r2SCAN meta-GGA gives a free-standing 0.71 nm thick (0001) film of WC (P-6m2) (5 atomic layers, both faces W-terminated, with 6.8 F atoms/nm² adsorbed in an ordered layer on the top face) a height of F above the film's highest atom of 1.41 Å, a shortest distance from adsorbed F to W of 2.22 Å and a shortest distance from adsorbed F to C of 2.74 Å.